DFT results

splitting of the Si–Si linkage of SiH3-SiH3 (a cluster representing silicon) by NH3 dissolved in water, direct mechanism with no adduct intermediate, 3 additional explicit waters, etchant concentration 1 mol/L
functional: r2SCAN-D4/SMD//B3LYP-D4
remark: this method missed its lab check
Gibbs free energy of the reactant complex relative to the separated reactants at 25 °C: 30.0 kJ mol⁻¹
ΔG of the intermediate vs. separated reactants (bond broken, new group bound to the center, 25 °C): 132.9 kJ mol⁻¹
ΔG(TS2, 2 H transfers) vs. separated reactants at 25 °C: 132.9 kJ mol⁻¹
relative free energy of the product complex (PC) at 25 °C, with the sum of the isolated reactants set to zero: -29.2 kJ mol⁻¹